First-principles data

Calculations on a (010) slab of Cu₂HgGeSTe₃ [Cm, no. 8] (4.2 Å thick film) with SCAN+rVV10 (remark: doubtful: it includes the strain energy of another functional's geometry) yield an E_surf of 0.4 J/m2.
With r2SCAN, we obtain for a (100) slab of indium gallium arsenide (InGa₂As₃) [C2, no. 5] (18.4 Å thick film) an E_surf of 0.6 J/m2.
Calculations on a (001) slab of thallium zinc chloride (TlZnCl₃) [C2/m, no. 12] (4.9 Å thick film) with PBEsol yield an E_surf of 0.0 J/m2.
Calculations on a (100) slab of copper(II) tantalate (CuTa₂O₆) [P1̄, no. 2] (10.9 Å thick film) with r2SCAN+rVV10 (remark: not the ground state; doubtful: it includes the strain energy of another functional's geometry) yield an E_surf of 1.1 J/m2.